First-principles data

NbN on 2.5 nm HfO2 and 0.4 nm SiO2, oxygen plane with 3 N | drift-diffusion with the PBEsol/HSE06 barrier | threshold voltage Vth 0.148 V
TaC/2.75 nm HfO2/0.5 nm SiO2 (O plane: 3 N, contact plane: 1 Nb + 3 Ru) | VASP (PBE) | threshold voltage Vth 0.414 V | log₁₀ Jg -7.73 A/cm² | channel carrier density ns 4.16 10¹²/cm² | Φm,eff 4.62 eV
TiC on 2.2 nm HfO2 and 0.4 nm SiO2, cap plane with 1 Sc, oxygen plane with 3 vacant, contact plane with 4 vacant, second plane with 1 N and 2 O | VASP (PBE) | threshold voltage Vth 0.471 V | channel carrier density ns 4.09 10¹²/cm² | Φm,eff 4.67 eV
HfN gate on the HfO2/SiO2 dielectric bilayer (1.8 nm/0.7 nm) with 3 O-plane and 4 contact-plane sites unoccupied and a cap plane containing 1 aluminum and 1 yttrium atoms | Our DFT code (LDA) | threshold voltage Vth 0.131 V | log₁₀ Jg -3.15 A/cm² | Φm,eff 4.34 eV | ideal work of separation 7.98 J/m2
high-k/metal gate stack of WC, 2.8 nm HfO2 and 0.4 nm interfacial SiO2 whose cap plane contains 1 Zr, oxygen plane 1 N and contact plane 2 Pt | Our DFT code (LDA) | threshold voltage Vth 0.202 V | log₁₀ Jg -6.21 A/cm² | channel carrier density ns 8.35 10¹²/cm² | Φm,eff 4.41 eV | ideal work of separation 5.08 J/m2
ZrN on 1.8 nm HfO2 and 0.7 nm SiO2, cap plane with 1 Zr, oxygen plane with 3 vacant, contact plane with 4 vacant, second plane with 2 C | Our DFT code (PBE) | threshold voltage Vth 0.279 V | log₁₀ Jg -3.80 A/cm² | Φm,eff 4.48 eV | ideal work of separation 8.69 J/m2
TiN on 2.1 nm HfO2 and 0.5 nm SiO2, cap plane with 1 Y, oxygen plane with 1 N, contact plane with 4 Hf, second plane with 2 vacant | VASP (PBE) | threshold voltage Vth -0.195 V | log₁₀ Jg -1.90 A/cm² | channel carrier density ns 16.5 10¹²/cm² | Φm,eff 4.00 eV
VN on 2.1 nm HfO2 and 0.7 nm SiO2, cap plane with 1 Sc, oxygen plane with 3 vacant, contact plane with 4 vacant | Our DFT code (PBE) | threshold voltage Vth 0.0573 V | log₁₀ Jg -4.13 A/cm² | channel carrier density ns 9.59 10¹²/cm² | Φm,eff 4.27 eV | ideal work of separation 7.32 J/m2
MOS structure with MoC gate, 1.8 nm HfO2 dielectric and 0.4 nm SiO2 interlayer (1 Sc in the capping plane, 3 N in the O plane) | VASP (PBE) | threshold voltage Vth 0.532 V | log₁₀ Jg -3.25 A/cm² | Φm,eff 4.72 eV
NbC on 2.4 nm HfO2 and 0.7 nm SiO2, cap plane with 1 Al, oxygen plane with 3 vacant, contact plane with 4 vacant | Our DFT code (PBE) | threshold voltage Vth 0.723 V | log₁₀ Jg -9.81 A/cm² | channel carrier density ns 0.162 10¹²/cm² | Φm,eff 4.94 eV | ideal work of separation 8.35 J/m2